diamond-cubic Ge [Fd-3m], Al on Ge's site next to C on Ge's site, at the measured lattice, charge -1, atom: Ge with 3 Ge at 2.44 to 2.47 Å and 1 Al at 2.50 Å, 2.5 Å from the defect | r2SCAN ΔSCF (remark: such values missed their lab check; one k-point can split like atoms by about 0.3 eV) | binding-energy shift of the Ge 2p photoemission peak from its position in the defect-free material -0.58 eV | initial-state term of ΔEB(Ge 2p) (defective minus perfect crystal) -0.58 eV | screening contribution to the Ge 2p binding-energy shift with respect to the pristine crystal 0.00 eV
Al₂O₃ film on the Ge(001) substrate, Ge atom (bonded to 4 Ge at 2.44 to 2.47 Å; 7.6 Å into the Ge from the interface) in a stack | PBEsol ΔSCF on HSE06 geometries (remark: atoms' shifts narrowly missed their lab check; one small model of the interface) | core-level shift (CLS) of Ge 2p from its mean binding energy at interior sites of the germanium layer 0.01 eV | initial-state ΔBE(Ge 2p) vs. mean line in the Ge interior 0.01 eV | screening contribution to the Ge 2p binding energy shift relative to the average in the interior of the Ge layer 0.00 eV